DFT results

## YbSi2 [P6/mmm]
Ziman's formula (on r2SCAN's electron-phonon coupling, with PBEsol's spin-orbit correction) results
phonon-limited TCR at 300 K (r2SCAN, including any SOC correction): 0.389 % per K

## Ti2ReB2 (titanium rhenium boride) [P4/mbm]
Ziman's formula (on r2SCAN's electron-phonon coupling, with PBEsol's spin-orbit correction) results
phonon-limited TCR at 300 K (r2SCAN, including any SOC correction): 0.468 % per K

## hafnium silicon telluride (HfSiTe) [P4/nmm]
Ziman's formula (on r2SCAN's electron-phonon coupling, with PBEsol's spin-orbit correction) results
phonon-limited TCR at 300 K (r2SCAN, including any SOC correction): 0.396 % per K

## Ni2HfSb (nickel hafnium antimonide) [P63/mmc]
Ziman's formula (on r2SCAN's electron-phonon coupling, with PBEsol's spin-orbit correction) results
phonon-limited TCR at 300 K (r2SCAN, including any SOC correction): 0.355 % per K

## HfZrC2 (hafnium zirconium carbide) [R-3m], spin-orbit: if heavy
Ziman's formula (on r2SCAN's electron-phonon coupling, with PBEsol's spin-orbit correction) results
phonon-limited TCR at 300 K (r2SCAN, including any SOC correction): 0.508 % per K

## Hf3ZrC2 (hafnium zirconium carbide) [R-3m]
Ziman's formula (on r2SCAN's electron-phonon coupling, with PBEsol's spin-orbit correction) results
phonon-limited TCR at 300 K (r2SCAN, including any SOC correction): 0.395 % per K

## TiTa6W5 [Immm]
Ziman's formula (on r2SCAN's electron-phonon coupling, with PBEsol's spin-orbit correction) results
phonon-limited TCR at 300 K (r2SCAN, including any SOC correction): 0.362 % per K

## Th5As4Te [C2/m]
Ziman's formula (on r2SCAN's electron-phonon coupling, with PBEsol's spin-orbit correction) results
phonon-limited TCR at 300 K (r2SCAN, including any SOC correction): 0.346 % per K